Simulation summary

Bi4 Te1 Y5 in I4/m
functional: PBEsol
density of states within about 0.2 eV of the Fermi level: 0.225 states/eV per atom
shear modulus (Hill average): 35.03 GPa
Young's modulus (Hill average): 88.31 GPa
elastic constant C11: 135.7 GPa
elastic constant C12: 32.50 GPa
elastic constant C13: 15.39 GPa

La3In2 in Immm, (010) surface, 7.4 Å film
functional: mBEEF
density of states within about 0.2 eV of the Fermi level: 1.095 states/eV per atom

Ga2 Mo1 Ti3 in Cmmm
functional: r²SCAN
density of states within about 0.2 eV of the Fermi level: 0.356 states/eV per atom

Cu3 Ni7 in C2/m
functional: HSEsol
density of states within about 0.2 eV of the Fermi level: 0.277 states/eV per atom
spin polarisation near the Fermi level: -18.47 %
largest spin moment on one atom: 0.886 μB

Co1 Ti4 Zn3 (1 1 0) in P4/mmm, d_slab = 4.3 Å
functional: PBEsol+SOC
density of states within about 0.2 eV of the Fermi level: 0.964 states/eV per atom
largest spin moment on one atom: 0.923 μB
largest orbital moment on one atom, in size: 0.017 μB

TaCuZn2, (110) film, about 8 Å thick, with Ni for the outermost Cu
functional: WC
density of states within about 0.2 eV of the Fermi level: 0.525 states/eV per atom

B2 Mo2 Ta1 (1 0 0) in P4/mbm, d_slab = 9.1 Å
functional: PBEsol
density of states within about 0.2 eV of the Fermi level: 0.568 states/eV per atom

Np1 Os2 Si2 in I4/mmm
functional: PBEsol+SOC
density of states within about 0.2 eV of the Fermi level: 1.502 states/eV per atom
largest spin moment on one atom: 2.707 μB
largest orbital moment on one atom, in size: 2.987 μB

N1 Ti1 Zr1 in C2/m
functional: rMS-RPBEl
density of states within about 0.2 eV of the Fermi level: 0.802 states/eV per atom

Al3 Co1 Ni2 Zr3, film with its surfaces parallel to the (10-10) planes, thickness ≈ 12 Å, indices referred to the ordered cell, Pt substituted for the outermost Ni
functional: PBEsol
density of states within about 0.2 eV of the Fermi level: 0.793 states/eV per atom

eta-Ti3N2 in R-3m
functional: HSE06
density of states within about 0.2 eV of the Fermi level: 0.268 states/eV per atom

C1 N3 Nb3 Zr1 (11-20) in P3m1, d_slab = 7.6 Å
functional: r²SCAN
density of states within about 0.2 eV of the Fermi level: 0.550 states/eV per atom